DFT results

Formula & Space group & System & Method & Remark & IP [eV] & measured \\
\hline
monoclinic ordered Mg$_{0.4}$Cd$_{0.4}$Hg$_{0.2}$Te$_{0.2}$Se$_{0.8}$ & C2, monoclinic & (100)-oriented surface, d$_{slab}$ = 4.8 Å & optB88-vdW & - & 5.84 & - \\
trigonal ordered In$_{0.5}$Ga$_{0.5}$Sb & P3m1, trigonal & (11$\bar{2}$0)-oriented surface, d$_{slab}$ = 8.9 Å & PBE+D3(BJ) & - & 4.74 & - \\
Sc$_2$InN$_3$ & - & (001) slab, approx. thickness: 10 Å, orientation: {110} (parent cubic basis) & DFT (PBE) & - & 3.71 & - \\
BiInSb2Te6 & Cm & sheet, 1 layer & PBE+D3(BJ) & doubtful & 5.14 & - \\
hexagonal tungsten dioxide (WO$_2$) & P6$_3$/mmc, hexagonal & isolated sheet, 4-layer & DFT (LDA) & - & 6.44 & - \\
monoclinic HfSSe & P2/m, monoclinic & isolated sheet, 1L & PBE0@PBE & - & 6.56 & - \\
monoclinic ordered Al$_{0.25}$Ga$_{0.75}$As & Cm, monoclinic & (010)-oriented surface, d$_{slab}$ = 6.0 Å & DFT (LDA) & - & 5.55 & - \\
rhombohedral silver indium sulfide (AgInS$_2$) & R$\bar{3}$m, rhombohedral & (11$\bar{2}$0)-oriented surface, d$_{slab}$ = 7.6 Å & DFT (LDA) & - & 6.62 & - \\
ordered AlTe$_{0.5}$S$_{0.5}$ & - & isolated sheet & HSE06@PBE & doubtful & 5.35 & - \\
AlInGa4As6 & Cm & (010) surface, 18.2 Å film & DFT (PBEsol) & - & 5.00 & - \\
H2CuSO5 & P-1 & sheet, 2 layers & r²SCAN+rVV10 & - & 7.63 & - \\
trigonal Al$_3$PAs$_2$ & P3m1, trigonal & (11$\bar{2}$0)-oriented surface, d$_{slab}$ = 6.0 Å & r²SCAN+D3(BJ) & - & 5.64 & - \\
rhombohedral WSSe & R3m, rhombohedral & isolated sheet, 3-layer & PBE+D3(BJ) & doubtful & 5.62 & - \\
low cristobalite (silica) & - & (100)-oriented surface, d$_{slab}$ = 7.6 Å & DFT (LDA) & - & 8.35 & SiO2 (amorphous): ionisation energy 9.4 eV \\
6H-zinc sulfide & - & (10$\bar{1}$0)-oriented surface, d$_{slab}$ = 7.8 Å & DFT (PBE) & - & 5.12 & ZnS (phase not stated): ionisation energy 7.6 eV \\
gamma-TeO2 & P212121 & (001) surface, 17.6 Å film & DFT (PBE) & - & 6.93 & - \\